Computed values

[r2SCAN] Σ21 (4-21)[11-2] symmetric tilt grain boundary in fcc Cu: smallest distance between two Cu atoms = 2.29 angstrom